Computed values

Task: estimate the hybrid DFT (HSE06) result for a germanium–oxygen defect pair (Ge_{Si}–Oᵢ) in α-quartz SiO₂ (charge +2, spin 1, about C1 symmetry, nucleus: O with 2 Si at 1.57 to 1.65 Å, 3.32 Å from the atom with the most spin).
Answer: Fermi contact hyperfine coupling a_iso of ¹⁷O -4.06 MHz, anisotropic part b of the ¹⁷O hyperfine interaction (A∥ = a_iso + 2b) -1.55 MHz, ¹⁷O C_Q -5.03 MHz, η_Q 0.35, Voronoi spin population of the atom 0.015 electrons and local s-channel spin population (PAW-sphere projection) 0.001 electrons